First-principles data

1. Cs2PbSnBr5Cl (space group Amm2): DFT-PBEsol average distance between Cl and its 2 nearest neighbours 2.762 Å
2. HfTiN2Cl2 (space group P21/m): PBE+D3(BJ) average distance between Cl and its 2 nearest neighbours 2.523 Å